Computed values

Cd<sub>2</sub>Zn<sub>2</sub>SeTe<sub>3</sub> (Pm, monoclinic), neutral point defect V<sub>Cd</sub> (next to 2 Se and 2 Te), 32-atom cell, from the pure elements / SevenNet-0 (machine-learned potential) / formation enthalpy 1.71 eV
MnCr<sub>2</sub>WO<sub>8</sub> (manganese chromium tungsten oxide) (Cmmm, orthorhombic) / HSE06 / largest on-site spin moment 3.112 μ_B
KRhSe<sub>2</sub> (potassium rhodium selenide) (P-3m1, trigonal) / r2SCAN+rVV10 / volume per atom 22.7 Å3/atom
Sc<sub>3</sub>GaAlN<sub>5</sub> (scandium gallium aluminum nitride) (Imm2, orthorhombic), (010) surface plane, 6.6 Å film / SevenNet-l3i5 (machine-learned potential) / surface energy γ 0.94 J m-2
NiF<sub>3</sub> (nickel fluoride) (R-3, rhombohedral), (11-20) surface plane, 4.8 Å film / r2SCAN / VBM depth below vacuum 9.04 eV
Sc2ZnO4 (Fd-3m) / PBEsol / polycrystalline shear modulus in the Voigt-Reuss-Hill approximation 76.96 GPa / aggregate Young's modulus Y (VRH) 199.3 GPa / C<sub>11</sub> 241.6 GPa / C<sub>12</sub> 122.0 GPa
SrTiVO5 (C2/c) / r2SCAN / cell parameter a 6.719 Å / cell length b 9.227 Å / unit-cell parameter c 7.216 Å
Pd8AuSn2 (C2/m), (001) surface, 12.1 Å film / PET-OMAD-S (machine-learned potential) / surface energy γ 1.38 J m-2
Cs2InBiI6 (No. 225) / PBEsol / ΔE<sub>f</sub> -1.10 eV per atom
L10 NiFe (P4/mmm, tetragonal), point defect Bi<sub>Fe</sub>, 1 in 16 / r2SCAN / near-Fermi-level density of states (DOS, window half-width ≈ 0.4 eV) 0.614 states/eV per atom / spin polarisation in the vicinity of the Fermi level -53.83 % / net spin magnetic moment per cell 53.87 μ_B / largest on-site spin moment 3.089 μ_B
Mo<sub>3</sub>VS<sub>3</sub>Te<sub>5</sub> (P1, triclinic), neutral point defect v<sub>Te</sub> (site 4 of 5), 24-atom cell / HSEsol (remark: doubtful: the average over energy may be far from the value at the Fermi level itself, and can even change the other way) / near-Fermi-level density of states (DOS, window half-width ≈ 0.4 eV) 0.100 states/eV per atom
ReCl<sub>2</sub>Br<sub>2</sub> (Immm, orthorhombic) / r2SCAN+D3(BJ) / computed maximum gap around the Fermi energy 1.237 eV / computed HOMO-LUMO energy gap ΔE<sub>HL</sub> 1.237 eV